Simulation summary

Calculations on CaInO₂Cl(1 0 0) (C2/m) (d_slab = 10.8 Å) with HISS yield a theoretical smallest valence-to-conduction band gap at the same k-point of 4.069 eV.
Calculations on MgPbSnSe₃(112̄0) (P3m1) (d_slab = 4.1 Å) with TASK yield a theoretical smallest valence-to-conduction band gap at the same k-point of 3.266 eV.